AuAg4In3 (space group P-6m2) by r2SCAN => formation energy from the elements 0.04 eV atom⁻¹
rhombohedral niobium gallium carbide (Nb2GaC) (space group R3m) by MACE-MPA-0 (machine-learned potential) (remark: without LO-TO splitting) => highest-frequency Γ mode without LO–TO splitting 472 cm^-1